Ba<sub>3</sub>OTe<sub>2</sub> [Pnma, no. 62] / r2SCAN+rVV10 / ε<sub>STH</sub> − ε<sub>VBM</sub> 0.47 eV / self-trapping energy of the hole polaron 0.084 eV